r2SCAN gives an O atom (bonded to 3 In; 3.87 Å from the defect) at an O vacancy (charge +2; the missing O was bonded to 3 In and 1 Ga; nearest metals In at 2.0 Å, In at 2.0 Å, Ga at 2.2 Å, In at 2.6 Å and Ga at 3.7 Å) in amorphous indium gallium oxide with an atomic In:Ga ratio of 3:1 (remark: not checked against measurements; a learned potential made the glass; without the cell's charged background, about 0.2 eV higher per unit of positive charge; with the core hole its sign may differ) an initial-state O 1s core-level binding energy shift relative to the O average in the defect-free film of -0.60 eV and a ΔE<sub>B</sub>(O 1s, initial state) with respect to the same site in the defect-free cell of -0.10 eV. r2SCAN predicts that an O atom (bonded to 2 Ga and 2 Zn; 3.76 Å from the defect) at an O vacancy (charge +2; the missing O was bonded to 3 Ga; nearest metals Ga at 1.7 Å, Ga at 1.9 Å, Ga at 2.5 Å, Ga at 3.3 Å and Zn at 3.3 Å) in amorphous gallium zinc oxide with an atomic Ga:Zn ratio of 2:1 (remark: not checked against measurements; a learned potential made the glass; includes a lasting rearrangement of the glass; without the cell's charged background, about 0.2 eV higher per unit of positive charge; with the core hole its sign may differ) has an initial-state O 1s core-level binding energy shift relative to the O average in the defect-free film of 0.33 eV and a ΔE<sub>B</sub>(O 1s, initial state) with respect to the same site in the defect-free cell of 0.05 eV. r2SCAN predicts that an O atom (bonded to 3 In and 1 Ga; 2.40 Å from the defect) at interstitial H (charge -1; as a hydroxyl; nearest metals In at 2.5 Å, In at 2.6 Å, In at 2.7 Å, Ga at 2.8 Å and Ga at 3.1 Å) in amorphous indium gallium oxide with an atomic In:Ga ratio of 2:1 (remark: not checked against measurements; a learned potential made the glass; metals trap two of the electrons, and in HSE06 such forms are almost never as stable as charge +1; includes a lasting rearrangement of the glass; without the cell's charged background, about 0.2 eV higher per unit of positive charge; with the core hole its sign may differ) has an initial-state O 1s core-level binding energy shift relative to the O average in the defect-free film of 0.49 eV and a ΔE<sub>B</sub>(O 1s, initial state) with respect to the same site in the defect-free cell of 0.37 eV. r2SCAN predicts that an O atom (bonded to 2 In and 1 Ga; 2.50 Å from the defect) at an O vacancy holding one H (charge -1; as H on metal; the missing O was bonded to 2 In and 2 Zn; nearest metals In at 1.7 Å, Zn at 1.9 Å, In at 2.1 Å, Zn at 2.4 Å and Ga at 3.4 Å) in InGaZnO<sub>4</sub> quenched into the amorphous state at 3 K ps⁻¹ (remark: not checked against measurements; a learned potential made the glass; it may ionize in a larger cell; metals trap two of the electrons, and in HSE06 such forms are almost never as stable as charge +1; without the cell's charged background, about 0.2 eV higher per unit of positive charge; with the core hole its sign may differ) has an initial-state O 1s core-level binding energy shift relative to the O average in the defect-free film of -0.32 eV and a ΔE<sub>B</sub>(O 1s, initial state) with respect to the same site in the defect-free cell of -0.10 eV. r2SCAN gives an O atom (bonded to 3 In; 3.79 Å from the defect) at an O vacancy (charge 0; the missing O was bonded to 3 In and 1 Ga; nearest metals Ga at 1.6 Å, In at 2.0 Å, In at 2.6 Å, In at 2.6 Å and In at 3.6 Å) in a-In–Ga–Zn–O with cation ratio In:Ga:Zn = 3:2:1 (remark: not checked against measurements; a learned potential made the glass; with the core hole its sign may differ) an initial-state O 1s core-level binding energy shift relative to the O average in the defect-free film of -0.10 eV and a ΔE<sub>B</sub>(O 1s, initial state) with respect to the same site in the defect-free cell of -0.02 eV. r2SCAN gives an O atom (bonded to 1 In and 3 Zn; 2.69 Å from the defect) at an O vacancy with one H 3.7 Å away (charge -1; as H on metal; the missing O was bonded to 1 In and 2 Zn; the metals nearest to the vacant site are Zn at 1.7 Å, In at 1.8 Å, Zn at 1.8 Å, Zn at 3.0 Å and In at 3.4 Å) in amorphous indium zinc oxide with an atomic In:Zn ratio of 2:1 (remark: not checked against measurements; a learned potential made the glass; it may ionize in a larger cell; metals trap two of the electrons, and in HSE06 such forms are almost never as stable as charge +1; without the cell's charged background, about 0.2 eV higher per unit of positive charge; with the core hole its sign may differ) an initial-state O 1s core-level binding energy shift relative to the O average in the defect-free film of -0.37 eV and a ΔE<sub>B</sub>(O 1s, initial state) with respect to the same site in the defect-free cell of -0.03 eV. r2SCAN predicts that an O atom (bonded to 1 Ga and 2 Zn; 3.54 Å from the defect) at an O vacancy holding one H (charge +1; as H on metal; the missing O was bonded to 2 In and 1 Ga; nearest metals Ga at 1.9 Å, In at 1.9 Å, In at 2.5 Å, Ga at 2.9 Å and Zn at 3.0 Å) in a-In–Ga–Zn–O with cation ratio In:Ga:Zn = 2:3:1 (remark: not checked against measurements; a learned potential made the glass; without the cell's charged background, about 0.2 eV higher per unit of positive charge; with the core hole its sign may differ) has an initial-state O 1s core-level binding energy shift relative to the O average in the defect-free film of -0.67 eV and a ΔE<sub>B</sub>(O 1s, initial state) with respect to the same site in the defect-free cell of -0.03 eV. r2SCAN predicts that an O atom (bonded to 2 Ga and 1 Zn; 3.24 Å from the defect) at interstitial H (charge -1; as H on metal; nearest metals Ga at 1.5 Å, Ga at 2.5 Å, Ga at 2.8 Å, Ga at 2.9 Å and Ga at 2.9 Å) in amorphous Ga-Zn oxide (Ga:Zn = 5:1) (remark: not checked against measurements; a learned potential made the glass; usually not the lowest form at this charge; includes a lasting rearrangement of the glass; without the cell's charged background, about 0.2 eV higher per unit of positive charge; with the core hole its sign may differ) has an initial-state O 1s core-level binding energy shift relative to the O average in the defect-free film of 0.07 eV and a ΔE<sub>B</sub>(O 1s, initial state) with respect to the same site in the defect-free cell of 0.07 eV.